Computed values

Crystal & Case & Theory & Remark & Zero-point correction to the transition-state energy (relative to the free gas and the empty glass) [eV] & Zero-point correction to the reaction energy (from the free gas and the empty glass) [eV] \\
\hline
a-Si2N2O & reaction Si-N + CH3OH → Si-OCH3 + H-N of one molecule with one Si-N bond, at one 1.74 Å Si–N bond selected for a low-energy product, attacked Si coordinated by 1 O and 3 N, leaving N by 3 Si at 115° and 121° to that bond & r²SCAN+rVV10 & a learned potential made the glass; the attacked bond doesn't fully break & -0.01 & 0.13 \\